| crystal | space group | functional | enthalpy of formation [eV per atom] |
|---|---|---|---|
| PtNiCo | Imm2 | r²SCAN | -0.10 |